DFT results

clean Si(001)-2×1, reaction SiH3Cl(g) → SiH2Cl* + H* (dissociative adsorption; SiH2Cl goes to the Ge atom and H to the Si atom) at the two atoms of one dimer (bare Si and bare Ge), 2.36 nm² cell by r2SCAN+rVV10 -> Si-Ge distance at the transition state (a bond that the reaction forms) 2.63 Å, H-Si distance at the transition state (a bond that the reaction forms) 1.57 Å, Si-H distance at the transition state (a bond that the reaction breaks) 1.81 Å, lower bound on the transition state's imaginary frequency 128 cm-1